Computed values

Calculations on cubic CuNbF6 (Fm-3m) with DFT (LDA) yield a GH of 7.70 GPa, a Hill Young's modulus EH of 22.26 GPa, a c11 of 107.9 GPa, a c12 of 47.37 GPa and a c44 of 1.49 GPa.

Calculations on hexagonal MnNbAl (P6_3/mmc) with SevenNet-l3i5 (machine-learned potential) yield a GH of 46.47 GPa, a Hill Young's modulus EH of 124.3 GPa, a c11 of 208.9 GPa, a c12 of 120.0 GPa, a c13 of 71.39 GPa and a c33 of 209.3 GPa.

With rigid-ion Morse (force field), we obtain for triclinic ordered SrSi1.5Ge0.5O5 (P-1) a GH of 57.01 GPa, a Hill Young's modulus EH of 151.6 GPa, a VRH Poisson's ratio of 0.330, a polycrystalline longitudinal elastic wave velocity vl of 7.095 km s⁻¹, an isotropic aggregate VS of 3.578 km s⁻¹ and a θD^el of 529.7 K.

Calculations on rhombohedral YAlCO (R-3m) with MACE-MPA-0 (machine-learned potential) yield a GH of 90.07 GPa, a Hill Young's modulus EH of 226.6 GPa, a c11 of 278.4 GPa, a c12 of 97.99 GPa, a c13 of 96.67 GPa and a c33 of 263.3 GPa.

With DFT-PBEsol, we obtain for rhombohedral Cs2SrS2O8 (R-3m) a GH of 8.83 GPa, a Hill Young's modulus EH of 24.04 GPa, a c11 of 51.31 GPa, a c12 of 39.71 GPa and a c13 of 16.27 GPa.

With DFT (LDA), we obtain for cubic BaRaZrSnO6 (F-43m) a GH of 100.4 GPa, a Hill Young's modulus EH of 251.6 GPa, a max. Γ phonon freq. (computed cell) of 772.1 cm^-1, a ΔH_mix relative to Ra2ZrSnO6 (Fm-3m) and Ba2ZrSnO6 (Fm-3m) of 1.628 meV per atom, a VRH Poisson's ratio of 0.254 and a polycrystalline longitudinal elastic wave velocity vl of 6.217 km s⁻¹.

Calculations on orthorhombic CaAg3Ga2 (Cmmm) with MACE-MPA-0 (machine-learned potential) yield a GH of 26.85 GPa, a Hill Young's modulus EH of 70.10 GPa, a VRH Poisson's ratio of 0.305, a polycrystalline longitudinal elastic wave velocity vl of 3.734 km s⁻¹, an isotropic aggregate VS of 1.977 km s⁻¹ and a θD^el of 241.3 K.

Calculations on ZrNbAl6 (Cmmm) with MACE-MPA-0 (machine-learned potential) yield a GH of 104.1 GPa, a Hill Young's modulus EH of 247.2 GPa, a VRH Poisson's ratio of 0.188, a polycrystalline longitudinal elastic wave velocity vl of 7.821 km s⁻¹, an isotropic aggregate VS of 4.850 km s⁻¹ and a θD^el of 628.7 K.

Calculations on orthorhombic CSi9 (Imm2) with PET-OMAD-S (machine-learned potential) yield a GH of 59.70 GPa, a Hill Young's modulus EH of 149.2 GPa, a VRH Poisson's ratio of 0.250, an empirical Vickers hardness estimate of 9.015 GPa, a polycrystalline longitudinal elastic wave velocity vl of 8.473 km s⁻¹ and an isotropic aggregate VS of 4.895 km s⁻¹.

With PET-OMat-S (machine-learned potential), we obtain for tetragonal MnCo2CuN (P4/mmm) a GH of 89.19 GPa, a Hill Young's modulus EH of 219.2 GPa, a c11 of 316.6 GPa, a c12 of 84.27 GPa, a c13 of 40.53 GPa and a c33 of 262.0 GPa.

Calculations on monoclinic Ti3ZnCu2Ga6 (C2/m) with PET-OMat-S (machine-learned potential) yield a GH of 61.10 GPa, a Hill Young's modulus EH of 153.9 GPa, a max. Γ phonon freq. (computed cell) of 282.3 cm^-1, a ΔH_mix relative to TiZnGa2 (P4/mmm) and TiCuGa2 (P4/mmm) of -10.15 meV per atom, a VRH Poisson's ratio of 0.259 and a polycrystalline longitudinal elastic wave velocity vl of 5.175 km s⁻¹.

With PET-MAD-S 1.6 (machine-learned potential), we obtain for tetragonal ZrTa2CN2 (I4mm) a GH of 128.5 GPa, a Hill Young's modulus EH of 327.8 GPa, a c11 of 412.5 GPa, a c12 of 242.7 GPa, a c13 of 111.0 GPa and a c33 of 446.7 GPa.

With DFT-PBEsol, we obtain for tetragonal InPO4 (I-4) a GH of 8.71 GPa, a Hill Young's modulus EH of 22.38 GPa, an energy difference ΔE with respect to the I41/amd phase of 53.06 meV per atom, a VRH Poisson's ratio of 0.284 and a polycrystalline longitudinal elastic wave velocity vl of 2.945 km s⁻¹.

With DFT-PBEsol, we obtain for Ga5AlN5As (P3m1) a GH of 69.83 GPa, a Hill Young's modulus EH of 180.9 GPa, a c11 of 243.5 GPa, a c12 of 94.38 GPa, a c13 of 91.20 GPa and a c33 of 289.4 GPa.

With PET-MAD-S 1.6 (machine-learned potential), we obtain for cubic ScTaAl4 (F-43m) a GH of 97.98 GPa, a Hill Young's modulus EH of 234.7 GPa, a c11 of 263.9 GPa, a c12 of 62.00 GPa, a c44 of 96.03 GPa and a VRH Poisson's ratio of 0.198.

Calculations on orthorhombic ordered Sr3Mg1.5Zn0.5Cu (Cmmm) with PET-MAD-S 1.6 (machine-learned potential) yield a GH of 13.30 GPa, a Hill Young's modulus EH of 33.99 GPa, a max. Γ phonon freq. (computed cell) of 168.0 cm^-1, a ΔH_mix relative to Sr2MgZn (P4/mmm) and Sr2MgCu (P4/mmm) of 1.620 meV per atom, a VRH Poisson's ratio of 0.278 and a polycrystalline longitudinal elastic wave velocity vl of 3.554 km s⁻¹.

With PET-OMat-S (machine-learned potential), we obtain for ZrNbC (P-62m) a GH of 84.65 GPa, a Hill Young's modulus EH of 221.7 GPa, a c11 of 288.8 GPa, a c12 of 161.7 GPa, a c13 of 135.6 GPa and a c33 of 301.0 GPa.

Calculations on rhombohedral Ir4Ni (R-3m) with PET-OMat-S (machine-learned potential) yield a GH of 179.4 GPa, a Hill Young's modulus EH of 449.2 GPa, a c11 of 580.2 GPa, a c12 of 180.9 GPa, a c13 of 160.0 GPa and a c33 of 559.0 GPa.

Calculations on rhombohedral ordered Hg0.4Zn0.6S0.6Se0.4 (R3m) with Stillinger-Weber (force field) yield a GH of 25.58 GPa, a Hill Young's modulus EH of 68.91 GPa, a c11 of 112.2 GPa, a c12 of 57.29 GPa, a c13 of 55.09 GPa and a c33 of 115.6 GPa.

Calculations on rhombohedral ordered Hg0.6Mg0.4Se (R3m) with SevenNet-0 (machine-learned potential) yield a GH of 12.60 GPa, a Hill Young's modulus EH of 34.50 GPa, a c11 of 65.04 GPa, a c12 of 35.13 GPa, a c13 of 31.92 GPa and a c33 of 68.63 GPa.

Calculations on cubic K2NaZnF6 (Fm-3m) with SevenNet-0 (machine-learned potential) yield a GH of 18.59 GPa, a Hill Young's modulus EH of 48.36 GPa, a c11 of 74.18 GPa, a c12 of 23.53 GPa, a c44 of 15.09 GPa and a VRH Poisson's ratio of 0.300.

With PET-OMAD-S (machine-learned potential), we obtain for trigonal GaSc4InN6 (P3m1) a GH of 121.9 GPa, a Hill Young's modulus EH of 301.8 GPa, a c11 of 370.6 GPa, a c12 of 118.3 GPa, a c13 of 91.21 GPa and a c33 of 385.6 GPa.

Calculations on tetragonal ordered Zr0.5Hf0.5O2 (I4_1/a) with DFT-r2SCAN yield a GH of 68.58 GPa, a Hill Young's modulus EH of 184.4 GPa, a c11 of 493.4 GPa, a c12 of 136.7 GPa, a c13 of 66.03 GPa and a c33 of 313.5 GPa.

Calculations on trigonal Cs6OTe2 (P-3m1) with optPBE-vdW yield a GH of 7.55 GPa, a Hill Young's modulus EH of 19.24 GPa, a c11 of 26.83 GPa, a c12 of 7.97 GPa, a c13 of 8.73 GPa and a c33 of 23.35 GPa.